According to PET-MAD-S 1.6 (machine-learned potential), TiSeO (P31) (at the lattice parameters of GeSeO) has an elastic constant C11 of 9.93 GPa, an elastic constant C12 of 4.85 GPa, an elastic constant C13 of 1.80 GPa, an elastic constant C33 of 57.21 GPa and an elastic constant C44 of 1.13 GPa.
At the r2SCAN+D3(BJ) level, In2Ga4Te3S3 (Cm) shows a lattice constant a of 16.80 Å, a lattice constant b of 3.931 Å, a lattice constant c of 10.16 Å, a density of 5.060 g/cm³, a mean distance to the nearest neighbour of 2.483 Å and a β of the conventional cell of 105.1 °.